DFT results

Formula & Space group & Case & Theory & Remark & Result \\
\hline
Be$_{12}$Ta & I4/mmm & +1.5% biaxial strain in the (100) plane & CHGNet 0.3.0 (machine-learned potential) & - & strain energy per atom 2.118 meV atom⁻¹; mean biaxial stress (tension positive) 2.605 GPa \\
HfGe$_2$SiO$_8$ & C2/m & - & MACE-MPA-0 (machine-learned potential) & - & atomic volume 9.9 Å³ per atom \\
KLaTi$_2$O$_6$ & I-42m & - & r²SCAN & doubtful & directionally averaged hole effective mass (harmonic mean) 1.270 mₑ \\
KF & Fm-3m & +1% uniaxial strain along [111] & GGA-PBEsol & - & strain energy per atom 0.130 meV atom⁻¹; uniaxial stress (+ tensile, − compressive) 0.363 GPa \\